{"compound": "ZrRhCu2(1 1 2) slab", "space_group": "I4/mmm", "method": "r2SCAN+rVV10", "E_vac − E_F [eV]": 4.54}
{"compound": "Sm2S3", "space_group": "Pnma", "method": "HSE06+D3", "density ρ [g/cm3]": 6.06, "ΔE vs. competing phases [meV per atom]": -80, "experiment": "density 5.84 g/cm³ (orthorhombic)"}
{"compound": "AgInSeS", "space_group": "Cc", "method": "r2SCAN+rVV10", "average volume per atom [A^3/atom]": 25.8}
{"compound": "Cu2HgSiTe3Se", "space_group": "Cm", "system": "temperature: 300, mass of: Hg, mass: 65.0", "method": "Boltzmann equation in the hybrid HSE06, with Hg's mass set to 65", "relative coherence contribution to the lattice thermal conductivity at 300 K (BTE, HSE06, mass of one element modified) [%]": 4.32, "relative contribution of four-phonon processes to the scattering of heat-carrying modes at 300 K, from the HSE06 Boltzmann transport equation with the atomic mass of one element modified [%]": 17.3, "κ_L-weighted median phonon MFP at 300 K (HSE06 BTE, one element's atomic mass modified) [nm]": 95.1, "κ_lat(300 K) along the a axis from the BTE with HSE06 force constants and mass substitution on one element [W/mK]": 2.45, "HSE06 phonon thermal conductivity in the b direction at 300 K from Boltzmann transport theory with one element's mass artificially altered [W/mK]": 2.90, "HSE06 phonon thermal conductivity in the c direction at 300 K from the Boltzmann transport equation with the mass of one atomic species changed [W/mK]": 2.34}
{"compound": "Sr6Bi3O", "space_group": "Cmc21", "system": "(110) surface", "method": "r2SCAN+rVV10", "surface energy [J/m²]": 0.54}
{"compound": "Sc6Pd5(0 0 1) slab", "space_group": "Immm", "method": "DFT (r2SCAN)", "surface energy [J/m²]": 1.22}
{"compound": "Zr2Ni2In", "space_group": "P4/mbm", "method": "DFT (r2SCAN)", "average volume per atom [A^3/atom]": 17.1}
{"compound": "ordered ZnTe0.75S0.25", "space_group": "P-43m", "method": "hybrid DFT (HSE06)", "computed smallest valence-to-conduction band separation at the same k-point [eV]": 2.02}
{"compound": "Na3LaO3(2 1 0) slab", "space_group": "Pm-3m", "method": "DFT (r2SCAN)", "surface energy [J/m²]": 0.81}
{"compound": "orthorhombic CaVO3", "space_group": "Pnma", "method": "DFT (r2SCAN)", "TDDFT absorption depth at 30.4 nm [nm]": 13.1, "TDDFT absorption depth at 58.4 nm [nm]": 6.8, "reflectance at a wavelength of 30.4 nm from time-dependent density functional theory [%]": 1.86, "reflectance at a wavelength of 58.4 nm from time-dependent density functional theory [%]": 9.6}
{"compound": "AgHg2GaS4", "space_group": "I-42m", "method": "hybrid DFT (HSE06)", "computed smallest valence-to-conduction band separation at the same k-point [eV]": 1.17}
{"compound": "β-CdC2O4", "method": "an optimally tuned hybrid (PBE-based)", "optimally tuned short-range exact-exchange fraction [%]": 32.1, "quadratic spread of the Wannier function used to tune the functional [Å²]": 0.92}
{"compound": "Mg3TeSe2", "space_group": "Cc", "method": "derived from AMSET without the carriers' screening of phonons (r2SCAN's bands fitted to HSE06's, with spin-orbit coupling), and from the phonons' Boltzmann equation (r2SCAN+rVV10)", "peak p-type ZT at 600 K with the lattice thermal conductivity scaled from 300 K": 0.0466}
{"compound": "SbO2F", "space_group": "Cc", "method": "DFT (r2SCAN)", "bulk modulus B_0 [GPa]": 74}
{"compound": "Lu2TeS2", "space_group": "Immm", "method": "r2SCAN+rVV10", "κ_ph,a (300 K, r2SCAN BTE) [W/mK]": 5.40, "lattice thermal cond. κ_latt ∥ b (T = 300 K, r2SCAN, Boltzmann eq.) [W/mK]": 5.33, "c-axis lattice thermal conductivity at 300 K from the Boltzmann transport equation with r2SCAN [W/mK]": 3.37, "r2SCAN BTE mean free path Λ_50 at 50% thermal conductivity accumulation at 300 K [nm]": 23.1, "average LTC at 300 K excluding isotope scattering, from r2SCAN Boltzmann transport calculations [W/mK]": 4.74, "proportion of heat-carrying phonon scattering due to four-phonon interactions in an r2SCAN BTE calculation at 300 K [%]": 23.7}
{"compound": "P2H(0 0 1) slab", "space_group": "C2/m", "method": "r2SCAN+rVV10", "surface energy [J/m²]": 0.15}
{"compound": "Ni19Ge12", "space_group": "C2", "method": "r2SCAN, harmonic", "1D u_rms(Ge) at 298 K (r2SCAN) [angstrom]": 0.0831}
{"compound": "MoBe(0 4 1) slab", "space_group": "Cmcm", "method": "DFT (r2SCAN)", "E_vac − E_F [eV]": 4.50}
{"compound": "Zn2HfO4", "space_group": "C2/m", "method": "Boltzmann equation in r2SCAN", "wave-like tunneling fraction of the lattice thermal conductivity at 300 K from the Boltzmann transport equation with r2SCAN [%]": 2.03, "anisotropy factor κ_lat(max)/κ_lat(min) at T = 300 K from the BTE with the r2SCAN meta-GGA": 2.10, "lowest directional κ_L at 300 K (r2SCAN, phonon BTE) [W/mK]": 8.01, "mean relative phonon linewidth at 300 K (BTE, r2SCAN) [%]": 2.21, "directionally averaged lattice thermal conductivity κ_L at 300 K from the r2SCAN phonon BTE [W/mK]": 12.36}
{"compound": "Cs3FeO3", "space_group": "P21/c", "method": "DFT (r2SCAN)", "maximum local magnetic moment [μ_B]": 3.53, "magnetization [T]": 0.00, "energy change from FM to the most stable non-FM ordering [meV per magnetic atom]": -77}
{"compound": "TiV2O4", "space_group": "Fd-3m", "method": "r2SCAN+U", "remark": "without LO-TO splitting", "maximum zone-center phonon frequency (no LO-TO splitting) [cm^-1]": 696}
{"compound": "Sr2LaN2", "space_group": "R-3m", "method": "DFT (r2SCAN)", "bulk modulus B_0 [GPa]": 42}
{"compound": "LaRhSbO6", "space_group": "P312", "method": "DFT (r2SCAN)", "shear modulus of elasticity [GPa]": 54, "Young modulus [GPa]": 144}
{"compound": "Sr3Cu4Ge4", "space_group": "Immm", "method": "r2SCAN with the coupling to phonons", "γ (r2SCAN) [mJ/(mol K²)]": 14.53}
{"compound": "Co2P3O10", "space_group": "P-1", "method": "r2SCAN+U", "remark": "without scattering by spins", "lattice thermal conductivity along the a axis at 300 K from the Boltzmann transport equation with r2SCAN+U [W/mK]": 1.13, "b-axis κ_L at 300 K from the phonon BTE with r2SCAN+U [W/mK]": 1.09, "κ_ph ∥ c (300 K, BTE, r2SCAN with Hubbard U) [W/mK]": 1.32, "lattice thermal conductivity along the most conductive direction at 300 K (BTE, r2SCAN+U) [W/mK]": 1.60, "r2SCAN+U BTE mean phonon thermal conductivity at 300 K neglecting phonon-isotope scattering [W/mK]": 1.25}
{"compound": "PbGe2O6", "space_group": "P-31m", "system": "temperature: 300", "method": "Boltzmann equation in the hybrid HSE06", "orientationally averaged κ_ph at T = 300 K from the BTE with HSE06 force constants [W/mK]": 19.42, "lattice thermal conductivity along the least conductive direction at 300 K (BTE, HSE06) [W/mK]": 18.71, "lattice thermal conductivity anisotropy ratio κ_max/κ_min at 300 K (BTE, HSE06)": 1.06, "average phonon broadening relative to mode frequency at 300 K from the BTE with the HSE06 hybrid functional [%]": 1.02}
{"compound": "SrPbGeO5", "space_group": "P-1", "method": "DFT (r2SCAN)", "density ρ [g/cm3]": 6.47, "ΔE vs. competing phases [meV per atom]": -15, "E_coh [eV atom⁻¹]": 4.79}
{"compound": "CdAlAsS(01-18) slab", "space_group": "R3m", "method": "DFT (r2SCAN)", "surface energy [J/m²]": 0.69}
{"compound": "SrMgIn2", "space_group": "Cmcm", "system": "(130) surface", "method": "r2SCAN+rVV10", "surface energy [J/m²]": 0.73}
{"compound": "GdVO4", "space_group": "I41/amd", "method": "Boltzmann equation in r2SCAN", "wave-like tunneling fraction of the lattice thermal conductivity at 300 K from the Boltzmann transport equation with r2SCAN [%]": 4.35, "mean relative phonon linewidth at 300 K (BTE, r2SCAN) [%]": 1.96}
{"compound": "Sc2TeO6(10-11) slab", "space_group": "P321", "method": "DFT (r2SCAN)", "remark": "may be polar", "surface energy [J/m²]": 1.35}
{"compound": "Y2GeP(1 1 1) slab", "space_group": "C2/m", "method": "DFT (r2SCAN)", "surface energy [J/m²]": 0.78}